Computed values

Calculations on Li replacing Ga in monoclinic Ga2O3 (charge -1, spin 1/2, on the Ga site with 4 O at a mean 1.84 Å, about Cs symmetry, nucleus: Ga with 6 O at 1.93 to 2.10 Å, 2.01 Å from the atom with the most spin, mean of 2 alike) with r2SCAN on HSE06 geometries yield a quadrupole coupling eQVzz/h of ⁶⁹Ga of 11.7 MHz and a net spin on the atom (in its Voronoi cell) of -0.007 electrons.
Calculations on Mn replacing Ga paired with a native N interstitial in GaN (charge -1, spin 2, about Cs symmetry, nucleus: Ga with 4 N at 1.91 to 1.97 Å, 3.26 Å from the atom with the most spin) with PBEsol on HSE06 geometries yield a quadrupole coupling eQVzz/h of ⁶⁹Ga of -13.5 MHz and a net spin on the atom (in its Voronoi cell) of 0.010 electrons.